Sc5Ga3 (P63/mcm)
functional: DFT-r2SCAN
theoretical bandgap energy: 0.00 eV

Na3VO2(HIO6)·5H2O (P-1)
functional: DFT-HSE06
theoretical bandgap energy: 4.57 eV

Li2PuAsN (I4/mcm)
functional: DFT-HSE06
theoretical bandgap energy: 0.73 eV

weberite-type Pr3NbO7
functional: DFT-HSE06
remark: 4f levels left out
theoretical bandgap energy: 4.29 eV

IrPtAg (P4/nmm)
functional: DFT-HSE06
theoretical bandgap energy: 0.00 eV

ZnScRhO4 (Imma)
functional: GW (G₀W₀@r2SCAN)
theoretical bandgap energy: 2.49 eV

BaYCr2O8 (C2)
functional: DFT-HSE06
theoretical bandgap energy: 1.75 eV

BaInSiH (P3m1)
functional: DFT-HSE06
theoretical bandgap energy: 0.97 eV